DFT results

| Crystal | Case | Theory | Remark | Result |
|---|---|---|---|---|
| gaseous YEt2(OH) | name: diethyl(hydroxo)yttrium | ωB97X-D3(BJ) | - | vibrational zero-point energy 3.741 eV |
| gaseous NiMe2(cod)⁺ | doublet, rearranged, cation of: (1,5-cyclooctadiene)dimethylnickel | ωB97X-D3(BJ) | - | vibrational zero-point energy 7.087 eV |
| gaseous V(NtBu)Br3 | name: tribromo(tert-butylimido)vanadium | ωB97X-D3(BJ) | - | vibrational zero-point energy 3.565 eV |
| gaseous AsMe2(NEtMe) | name: (ethylmethylamino)dimethylarsine | ωB97X-D3(BJ) | - | vibrational zero-point energy 5.064 eV |
| gaseous As(iPr)3 | name: triisopropylarsine | ωB97X-D3(BJ) | - | vibrational zero-point energy 7.748 eV |
| gaseous S(NHMe)(NEtMe) | name: (ethylmethylamido)(methylamido)sulfur | ωB97X-D3(BJ) | - | vibrational zero-point energy 4.568 eV |
| gaseous Fe(CO)3(py) | name: tricarbonyl(pyridine)iron | ωB97X-D3(BJ) | - | vibrational zero-point energy 3.139 eV |
| gaseous Ti(NHtBu)(OMe)3 | name: (tert-butylamido)trimethoxotitanium | ωB97X-D3(BJ) | - | vibrational zero-point energy 7.194 eV |
| gaseous YCp2(SH) | name: bis(cyclopentadienyl)(sulfanyl)yttrium | ωB97X-D3(BJ) | - | vibrational zero-point energy 4.849 eV |
| gaseous SeMe(NiPr2)⁻ | doublet, in loosely held pieces, anion of: (diisopropylamido)(methyl)selenium | ωB97X-D3(BJ) | - | vibrational zero-point energy 6.240 eV |
| gaseous Sn(Me-amd)2⁻ | doublet, rearranged, anion of: bis(N,N'-dimethylacetamidinato)tin | ωB97X-D3(BJ) | the ion is at best metastable | vibrational zero-point energy 7.151 eV |
| gaseous RhCp(vtms)(CO)⁺ | doublet, cation of: carbonyl(cyclopentadienyl)(vinyltrimethylsilane)rhodium | ωB97X-D3(BJ) | - | vibrational zero-point energy 6.826 eV |
| gaseous Mg(OH)(dmap) | name: (1-dimethylamino-2-propoxo)(hydroxo)magnesium | ωB97X-D3(BJ) | - | vibrational zero-point energy 5.072 eV |
| gaseous InCl2(iPr-amd)⁻ | doublet, anion of: dichloro(N,N'-diisopropylacetamidinato)indium | ωB97X-D3(BJ) | - | vibrational zero-point energy 6.701 eV |
| gaseous LaCl3(CO)⁻ | doublet, anion of: carbonyltrichlorolanthanum | ωB97X-D3(BJ) | - | vibrational zero-point energy 0.235 eV; harmonic wavenumber of the highest-frequency mode 1924 cm^-1 |
| gaseous GaMe3(py)⁺ | doublet, cation of: trimethyl(pyridine)gallium | ωB97X-D3(BJ) | - | vibrational zero-point energy 5.395 eV |
| gaseous Mg(SiMe3)2 | name: bis(trimethylsilyl)magnesium | ωB97X-D3(BJ) | - | vibrational zero-point energy 6.087 eV |
| gaseous PdCl2(cod)⁺ | doublet, cation of: dichloro(1,5-cyclooctadiene)palladium | ωB97X-D3(BJ) | - | vibrational zero-point energy 5.120 eV |
| gaseous ScCp2(SH)⁺ | doublet, cation of: bis(cyclopentadienyl)(sulfanyl)scandium | ωB97X-D3(BJ) | - | vibrational zero-point energy 4.872 eV |